DFT results

At the DFT (PBEsol) level, an antimony dopant on a phosphorus site (site 1 of 6) in Ga7P6As in No. 8 (1-in-12 replacement) (remark: doubtful: it relaxed to a cell whose proportions differ from the given one's by over 8%) shows a substitution energy of 0.95 eV.